Computed values

Compound; Symmetry; Method; Reflectance at a wavelength of 450 nm [%]; Reflectance at a wavelength of 550 nm [%]; Reflectance at a wavelength of 633 nm [%]; Reflectance at a wavelength of 650 nm [%]
MgBi; C2/m; r2SCAN+rVV10; 46; 47; 58; 60
Ba₃Pd₂Bi₃; Cmcm, #63; r2SCAN+rVV10; 41; 36; 35; 37
Sr8Rh5; Pm-3m; DFT (r2SCAN); 42; 46; 57; 58
LaCu3Ga2; P63/mmc; DFT (r2SCAN); 45; 58; 57; 57
ZrRhCuGa; F4̄3m, #216; DFT (r2SCAN); 53; 42; 36; 38
Pd₅CdP; P4/mmm, #123; DFT (r2SCAN); 58; 58; 60; 60
Mg₃Bi; I4/mmm, #139; DFT (r2SCAN); 66; 73; 70; 70
CaYCo₄Ge₄; P4/mmm, #123; DFT (r2SCAN); 46; 41; 44; 46
SrCa₅Cd₄; P4/mmm, #123; DFT (r2SCAN); 51; 54; 62; 64
HfTaMoIr; F4̄3m, #216; DFT (r2SCAN); 62; 52; 56; 57
LaMgSn₆; P4/mmm, #123; DFT (r2SCAN); 69; 72; 73; 73
La3Au2Ge2; C2/m; DFT (r2SCAN); 43; 49; 49; 50
Sn2SbTe4; Cmmm; r2SCAN+rVV10; 65; 60; 60; 59
Sr₂LaInO; P4/mmm, #123; r2SCAN+rVV10; 44; 46; 49; 49
K2Mg5Pb3; I4/mmm; DFT (r2SCAN); 58; 56; 56; 56
NiAu₂Zn₂; C2/m, #12; DFT (r2SCAN); 59; 60; 62; 62
Hf5Ga3S; P63/mcm; DFT (r2SCAN); 46; 51; 53; 53
CaSc₄Sb₅; Immm, #71; r2SCAN+rVV10; 42; 40; 40; 40
YZn₉In₂; R3̄m, #166; DFT (r2SCAN); 75; 74; 74; 74
VCoAl₂; P4/mmm, #123; DFT (r2SCAN); 44; 47; 55; 55
Zn2Ga2Sn; I4/mmm; DFT (r2SCAN); 86; 86; 85; 85
Sc₄PTe₃; Cmmm, #65; DFT (r2SCAN); 26; 29; 31; 31
Y₃Rh₂PtZn₃; P6̄2m, #189; DFT (r2SCAN); 54; 56; 57; 57
Ni₅Si₂P₃; Pbca, #61; DFT (r2SCAN); 49; 53; 55; 55
Sr₂ZnAl₄Si₃; P4̄m2, #115; DFT (r2SCAN); 57; 55; 54; 54
AuSn₃P₂; I4/mmm, #139; DFT (r2SCAN); 74; 69; 73; 73
SrYSe₂; R3̄m, #166; r2SCAN+rVV10; 9; 5; 20; 28
MnNi₄; I4/m, #87; DFT (r2SCAN); 60; 63; 66; 66
Hf₆ZnIn₂; P6̄2m, #189; DFT (r2SCAN); 43; 56; 58; 58
Y₅TiP₆; C2/m, #12; DFT (r2SCAN); 39; 39; 40; 40
Cr₂AlB₂; P4/mbm, #127; DFT (r2SCAN); 50; 60; 58; 57
YZr₂Ga₂; P4/mbm, #127; DFT (r2SCAN); 41; 41; 49; 50